Simulation summary

BaGa₂SiSe₆ (space group P1) by HSE06, on the structure from r2SCANh, of the electrons alone, at long wavelengths → refractive index in HSE06 2.421, birefringence in HSE06 0.079